MACE-MPA-0 (machine-learned potential) gives NaSrAs [F-43m] a vL (polycrystal) of 4.002 km s⁻¹, a transverse sound velocity vt of the polycrystalline aggregate of 2.234 km s⁻¹ and a Debye temperature from elastic constants of 236.8 K.

PBEsol predicts that Co incorporated on the Fe sublattice (Co_{Fe}) in tetragonal LaFeSn3 [I4mm, no. 107] (1/5 substitution) has a substitution energy E_sub of -0.52 eV.

PBEsol gives Zn incorporated on the Na sublattice (Zn_{Na}) (site 2 of 2) in orthorhombic ordered Na0.75Li0.25I [Cmmm, no. 65] (1/12 substitution) a net spin magnetisation per cell of 1 μ_B and a maximum local spin moment of 0.457 μ_B.

PET-OMat-S (machine-learned potential) predicts that Cu incorporated on the Ni sublattice (Cu_{Ni}) in orthorhombic NiAl3 [Pmmm, no. 47] (1/8 substitution) has a substitution energy E_sub of 0.90 eV.

PBEsol gives tetragonal Sr4CdInAg8Ga6 [I-42m, no. 121] a formation energy from the elements of -0.30 eV per atom.

HSE06 gives a neutral vacant Zr site (Va_{Zr}) (site 5 of 5) in tetragonal HfZr12Al3 [P4/mmm, no. 123] (32-atom supercell) a density of states within about 0.4 eV of the Fermi energy of 0.828 states/eV per atom.

rMS-RPBEl predicts that a neutral Ni vacancy (next to 9 Ni and 1 P) in LaNi8P2 [C2/m] (33-atom cell) has a density of states within about 0.4 eV of the Fermi energy of 0.746 states/eV per atom.

HSE06 gives a (11-20)-oriented rhombohedral ordered Ga0.75Al0.25N surface [R3m, no. 160] (slab thickness = 7.9 Å) a VBM depth below vacuum of 6.32 eV.

HSE06 predicts that Ti incorporated on the Ta sublattice (Ti_{Ta}) (next to 10 Co and 2 Rh) in monoclinic Ta3RhCo8 [P2/m, no. 10] (1/6 substitution) has a density of states within about 0.4 eV of the Fermi energy of 0.321 states/eV per atom.

PET-OMat-S (machine-learned potential) gives a neutral B self-interstitial (B_{i}) in rhombohedral Mg2Ni3B [R-3m, no. 166] (24-atom cell, μi = μi(pure element)) a ΔEf of 0.79 eV.

MACE-MPA-0 (machine-learned potential) predicts that orthorhombic Ag6InAu [Pmm2, no. 25] has an atomic volume of 18.5 Å³/atom.

mBEEF gives As incorporated on the O sublattice (As_{O}) in tetragonal IrO2 [P42/mnm, no. 136] (1/16 substitution) a density of states within about 0.4 eV of the Fermi energy of 0.465 states/eV per atom.